First-principles data

| Compound | Symmetry | Theory | Result |
|---|---|---|---|
| V2BC | Cmcm | r²SCAN | spread of the superconducting gap over the Fermi surface in r2SCAN 144 %; coherence length without defects in r2SCAN 57 nm; London penetration depth without defects in r2SCAN 59 nm; product of λ and the phonons' mean square energy in r2SCAN 1128 meV²; logarithmic mean energy of the phonons that couple in r2SCAN 32.3 meV |
| YAuZn4 | P-6m2 | r²SCAN | spread of the superconducting gap over the Fermi surface in r2SCAN 55 %; coherence length without defects in r2SCAN 293 nm; London penetration depth without defects in r2SCAN 50 nm; product of λ and the phonons' mean square energy 86.7 meV²; logarithmic mean energy of the phonons that couple in r2SCAN 9.4 meV |
| Zr3Rh3Ga | Cmcm | r²SCAN | spread of the superconducting gap over the Fermi surface in r2SCAN 31 %; coherence length without defects in r2SCAN 153 nm; London penetration depth without defects 73 nm; product of λ and the phonons' mean square energy in r2SCAN 126 meV²; logarithmic mean energy of the phonons that couple in r2SCAN 12.0 meV |
| ScHf2N3 | P-3m1 | r²SCAN | spread of the superconducting gap over the Fermi surface in r2SCAN 55 %; coherence length without defects in r2SCAN 201 nm; London penetration depth without defects in r2SCAN 35 nm; product of λ and the phonons' mean square energy in r2SCAN 1008 meV²; logarithmic mean energy of the phonons that couple 29.8 meV |
| AuAs2 | C2/c | r²SCAN | spread of the superconducting gap over the Fermi surface in r2SCAN 57 %; coherence length without defects in r2SCAN 234 nm; London penetration depth without defects in r2SCAN 56 nm; product of λ and the phonons' mean square energy in r2SCAN 129 meV²; logarithmic mean energy of the phonons that couple 8.7 meV |
| Dy2Pd2Ga | Immm | r²SCAN | spread of the superconducting gap over the Fermi surface in r2SCAN 78 %; coherence length without defects in r2SCAN 571 nm; London penetration depth without defects in r2SCAN 57 nm; product of λ and the phonons' mean square energy 67.4 meV²; logarithmic mean energy of the phonons that couple in r2SCAN 9.9 meV |